First-principles data

Crystal  Case  Theory  Remark  Morse-corrected vibrational frequency [cm-1]
β-Si3N4(0001) surface terminated with 6.0 NH2 and 6.0 NH per nm²  band of the symmetric N-H stretch of weakly hydrogen-bonded NH2 bonded to Si (3 modes per cell) at the reacting site after the step N-H* + SiMe3(NMe2) → N-SiMe2(NMe2)* + CH4, 1.5 nm² cell  r2SCAN+rVV10  such values missed their lab check in r2SCAN+rVV10; the product may have lower forms; rough for a hydrogen-bonded group  3326
α-cristobalite SiO2(101) with 4.9 NH2 per nm²  band of the symmetric N-H stretch of weakly hydrogen-bonded NH2 bonded to Si (the higher in wavenumber of 2 such; 3 modes per cell) at the reacting site before the step N-H* + HfCl4 → N-HfCl3* + HCl, 1.6 nm² cell  r2SCAN+rVV10  such values missed their lab check in r2SCAN+rVV10; one of several forms of this termination; rough for a hydrogen-bonded group  3296